Simulation summary

r²SCAN run on CaPtAl (Pnma) finished: C_abs/V of a small sphere in water (400–700 nm) = 23 μm²/μm³, C_abs/V of a small sphere in water (700–1350 nm) = 5.7 μm²/μm³
r²SCAN run on Ti-Rh-Sn compound Ti₂RhSn (P4/mmm) finished: width of the hyperbolic region = 0.00 eV, average imaginary part of the interband relative permittivity (800–2500 nm) = 42
r²SCAN run on Zr-Pd-Cu compound ZrPd₆Cu₅ (Cmmm) finished: dNN(Pd–Cu) = 2.59 Å, dNN(Zr–Pd) = 2.70 Å
r²SCAN run on Y-Ag-Zn compound Y₄AgZn₃ (R-3m) finished: reflectance (λ = 450 nm) = 45 %, reflectance (λ = 550 nm) = 46 %, reflectance (λ = 633 nm) = 48 %, reflectance (λ = 650 nm) = 49 %
r²SCAN run on lanthanum manganese ruthenium silicide La₄Mn₃RuSi₄ (P-4m2), Ru-99 Moessbauer spectrometry finished: Ru isomer shift δ (vs. Ru metal) = -0.25 mm/s, Ru quadrupole coupling constant = -0.03 mm/s, electric field gradient Vzz at Ru = -0.43 ×10²¹ V/m², asymmetry parameter of the electric field gradient at Ru = 0.00
HSE06 run on cesium hafnium oxide Cs₂HfO₃ (Cmcm) finished: calculated smallest direct band-gap energy Eg,dir = 5.45 eV, calculated SOC-corrected band gap = 5.41 eV, calculated minimum direct band gap with spin-orbit coupling = 5.45 eV
r²SCAN run on Ni-Cu-Bi compound NiCuBi₂ (P-3m1) finished: imaginary dielectric function ε2 (interband only) at 0.5 eV = 49, imaginary dielectric function ε2 (interband only) at 0.75 eV = 62, imaginary dielectric function ε2 (interband only) at 1 eV = 68, imaginary dielectric function ε2 (interband only) at 1.25 eV = 46, imaginary dielectric function ε2 (interband only) at 1.5 eV = 33, imaginary dielectric function ε2 (interband only) at 2 eV = 21
r2SCAN+rVV10 run on Rb₃Nb₆SBr₁₇ (C2/c) finished: distance to the convex hull = 0.0 meV/atom, E_coh per atom = 3.99 eV/atom, theoretical density = 4.87 g/cm^3